Simulation summary

| crystal | space group | case | theory | remark | result |
|---|---|---|---|---|---|
| InGaZnO4 | P2/m | H_i–Li_Zn, Ga and Zn ordered in rows, charge 0, C1 symmetry, local vibrational mode: the 3rd highest of 3, a bend or wag of H across its bond to O | PBEsol at r2SCAN's lattice | - | harm. freq. 1064 cm-1 |
| a-SiO2 with a surface OH coverage of 4.1 per nm² | - | reaction O-H* + HfCp2Me2 → O-Hf(C5H5)2Me* + CH4 (HfCp2Me2 = bis(cyclopentadienyl)dimethylhafnium) at a full inhibitor layer of (dimethylamino)trimethylsilane (bound by SiMe3(NMe2) + H* → SiC3H9* + C2H7N; 2.8 per nm²), 1.45 nm² cell | r2SCAN+rVV10 | not checked against measurements; from a constrained structure, not a true saddle; one patch of a glass that a learned potential made; the slab has a lower form; the true top may be higher | transition-state energy referenced to the reactants at infinite separation 1.95 eV; barrier height measured from the adsorbed state 2.53 eV; transition-state energy difference between the inhibited and uninhibited surfaces (inhibited − uninhibited, each at its best site) 2.68 eV |